Computed values

Task: estimate the HSE06 (on a learned potential's structures, which DFT didn't relax again where its forces were small, with any size correction from that potential's own relaxations, and in HSE06's lattice) result for CaLa2Co2ThO8 in P4/mmm, no. 123 (ion: O, by: vacancy, directions: 1).
Answer: HSE06 hybrid-functional diffusion barrier of oxygen vacancies along the easiest route 0.30 eV